r²SCAN predicts that Sr2BiGaO5 (Cmc21) has a NN Ga–O separation of 1.83 Å, a NN Bi–O separation of 2.18 Å and a NN Sr–O separation of 2.44 Å.

r²SCAN gives Ba2Ca3Ag2 (C2/m) a NN Ca–Ag separation of 3.14 Å and a NN Ba–Ag separation of 3.50 Å.

r²SCAN predicts that Sr3Pt2Au (Cmmm) has a NN Sr–Pt separation of 3.16 Å and a NN Sr–Au separation of 3.22 Å.

r2SCAN+rVV10 gives LiTlPb2Cl6 (R3) a NN Li–Cl separation of 2.60 Å, a NN Pb–Cl separation of 2.84 Å and a NN Tl–Cl separation of 3.05 Å.

r2SCAN+rVV10 predicts that Ba3Pd2Bi4 (C2/m) has a NN Pd–Bi separation of 2.79 Å, a NN Ba–Pd separation of 3.15 Å and a NN Ba–Bi separation of 3.57 Å.

r²SCAN predicts that Sc7Fe2Se2 (Imm2) has a NN Sc–Fe separation of 2.58 Å and a NN Sc–Se separation of 2.79 Å.

r²SCAN gives CaCuGe2 (Cmcm) a NN Cu–Ge separation of 2.36 Å and a NN Ca–Cu separation of 3.15 Å.

r²SCAN predicts that Sc2WC2 (C2/c) has a NN W–C separation of 2.02 Å and a NN Sc–C separation of 2.29 Å.

r²SCAN gives Ca2Y3NpN6 (C2/m) a NN Np–N separation of 2.18 Å, a NN Y–N separation of 2.37 Å and a NN Ca–N separation of 2.51 Å.

r2SCAN+rVV10 gives C11H14N2O4S (P2_1) a NN H–N separation of 1.02 Å, a NN C–H separation of 1.08 Å, a NN C–O separation of 1.22 Å, a d_NN(C–C) of 1.34 Å and a NN O–S separation of 1.44 Å.

r²SCAN gives TaV5Ru6 (Cmmm) a NN V–Ru separation of 2.59 Å and a NN Ta–Ru separation of 2.65 Å.

r²SCAN predicts that CuSiO3·H2O (R-3) has a NN H–O separation of 0.97 Å, a NN Si–O separation of 1.61 Å and a NN Cu–O separation of 1.94 Å.

r²SCAN predicts that Ca2BiHfO6 (R3) has a NN Hf–O separation of 2.04 Å, a NN Bi–O separation of 2.20 Å and a NN Ca–O separation of 2.31 Å.

r²SCAN predicts that Ni2Pd3Au (P4/mmm) has a NN Ni–Pd separation of 2.57 Å and a d_NN(Au–Au) of 2.77 Å.

r²SCAN predicts that BaCa2MgIn4 (R-3m) has a NN Mg–In separation of 3.05 Å, a NN Ca–In separation of 3.07 Å and a NN Ba–In separation of 3.74 Å.

r²SCAN gives TlNb(AsO4)2 (P-3m1) a NN As–O separation of 1.62 Å, a NN Nb–O separation of 1.96 Å and a NN Tl–O separation of 3.18 Å.

r²SCAN predicts that Sr2In3 (Fdd2) has a d_NN(In–In) of 2.99 Å and a NN Sr–In separation of 3.40 Å.

r²SCAN predicts that Yb2ScNbO6 (Fm-3m) has a NN Nb–O separation of 1.97 Å, a NN Sc–O separation of 2.04 Å and a NN Yb–O separation of 2.83 Å.

r²SCAN predicts that MgIrGa (I4mm) has a NN Ir–Ga separation of 2.58 Å and a NN Mg–Ir separation of 2.74 Å.

r2SCAN+rVV10 gives Tl3P11 (Cm) a d_NN(P–P) of 2.16 Å and a NN Tl–P separation of 2.82 Å.

r2SCAN+rVV10 predicts that C18H10CrO5 (P-1) has a NN H–C separation of 1.08 Å, a NN C–O separation of 1.16 Å, a d_NN(C–C) of 1.36 Å and a NN Cr–C separation of 1.82 Å.

r²SCAN predicts that Sc3PbC (Pm-3m) has a NN Sc–C separation of 2.27 Å and a NN Sc–Pb separation of 3.21 Å.

r²SCAN gives BaPb(BO3)2 (R-3) a NN B–O separation of 1.38 Å, a NN Pb–O separation of 2.17 Å and a NN Ba–O separation of 2.70 Å.

r²SCAN gives SrInSi (P6_3/mmc) a NN In–Si separation of 2.65 Å, a NN Sr–Si separation of 3.30 Å and a NN Sr–In separation of 3.31 Å.

r²SCAN gives KSrIrH6 (F-43m) a NN Ir–H separation of 1.67 Å, a NN K–H separation of 2.75 Å and a NN Sr–H separation of 2.75 Å.

r2SCAN+rVV10 predicts that Eu3HgO (Pm-3m) has a NN Eu–O separation of 2.48 Å and a NN Eu–Hg separation of 3.51 Å.

r2SCAN+rVV10 gives C10H8O3 (P-1) a NN H–O separation of 0.98 Å, a NN C–H separation of 1.08 Å, a NN C–O separation of 1.24 Å and a d_NN(C–C) of 1.35 Å.

r²SCAN predicts that KCu3F6 (P1) has a NN Cu–F separation of 1.90 Å and a NN K–F separation of 2.52 Å.

r2SCAN+rVV10 predicts that NiV2Se6 (C2/m) has a NN Ni–Se separation of 2.29 Å and a NN V–Se separation of 2.48 Å.

r²SCAN gives Fr2BaNb2O7 (C2/m) a NN Nb–O separation of 1.84 Å, a NN Ba–O separation of 2.84 Å and a NN Fr–O separation of 2.94 Å.

r²SCAN gives SrMn2C2 (I4/mmm) a NN Mn–C separation of 1.99 Å and a NN Sr–C separation of 3.05 Å.

r2SCAN+U gives ZnFe4F12 (C2/m) a NN Fe–F separation of 1.91 Å and a NN Zn–F separation of 2.03 Å.